First-principles data

With PET-OMat-S (machine-learned potential), we obtain for CrCo3 (space group Pm-3m, cubic) a highest zone-center phonon frequency of the computed cell of 296.6 1/cm. With PET-OMat-S (machine-learned potential), we obtain for FeCoSn4 (space group I422, tetragonal) a highest zone-center phonon frequency of the computed cell of 195.0 1/cm and a mixing energy relative to FeSn2 and CoSn2 in the I4/mcm structure of 24.67 meV per atom. With r²SCAN, we obtain for RbNaTiO3 (space group Cmcm, orthorhombic) a highest zone-center phonon frequency of the computed cell of 814.4 1/cm. With SevenNet-0+D3(BJ) (machine-learned potential), we obtain for Cs2O8IBr (space group I-4m2, tetragonal) a highest zone-center phonon frequency of the computed cell of 794.7 1/cm. Calculations on fluorite-type mercury difluoride with GGA-PBEsol yield a highest zone-center phonon frequency of the computed cell of 363.8 1/cm. Calculations on Ag2CdSnSe3S (space group Pm) with r²SCAN yield a highest zone-center phonon frequency of the computed cell of 258.8 1/cm and a mixing energy relative to Ag2CdSnS4 and Ag2CdSnSe4 in the Pm structure of 20.24 meV per atom. With PET-OMat-S (machine-learned potential), we obtain for YTaAs (space group I4/mmm) a highest zone-center phonon frequency of the computed cell of 214.8 1/cm. Calculations on Ni2In3Sn (space group Fmm2, orthorhombic) with PET-OMat-S (machine-learned potential) yield a highest zone-center phonon frequency of the computed cell of 185.5 1/cm and a mixing energy relative to NiIn2 and NiSn2 in the I4/mcm structure of -1.579 meV per atom. With r²SCAN, we obtain for Zn2HfSnO6 (space group P21/c, monoclinic) a highest zone-center phonon frequency of the computed cell of 729.8 1/cm. Calculations on silver chromium dioxide (AgCrO2) (space group Cmcm, orthorhombic) with MACE-MPA-0 (machine-learned potential) yield a highest zone-center phonon frequency of the computed cell of 612.5 1/cm. With HSE06+D3(BJ), we obtain for Te3SeO8 (space group Ama2) a highest zone-center phonon frequency of the computed cell of 888.8 1/cm. Calculations on Sn2Bi2Te4S (space group Cm, monoclinic) with GGA-PBEsol yield a highest zone-center phonon frequency of the computed cell of 204.1 1/cm.